Crystal & Method & Stretched Al-Cl bond length in the TS geometry (bond breaking) [Å] & ν_imag of the transition state (magnitude, slab frozen) [cm⁻¹] & net Bader charge of the adsorbate at the transition state [e] & ΔZPE‡ (forward) [eV] \\
\hline
dissociative loss of Cl from Al(N(CH₃)₂)2Cl* to Al(N(CH₃)₂)2* + Cl* on Al-terminated ZrAl₃(110) of D0₂₃ type & rev-vdW-DF2 & 3.02 & 83 & -1.46 & -0.03 \\